Simulation summary

Within HSE06, Rh on Hf's site in HfO2 (Pca21) is found to have a dNN(Rh–O) at q = -5 of 2.05 angstrom and an off-centre displacement of the Rh atom at charge -5 of 1.25 angstrom.